Calculated properties

PET-OMAD-S (machine-learned potential) gives Hf<sub>2</sub>RuZr (P4mm, #99) a mean atomic volume of 19.1 Å^3/atom.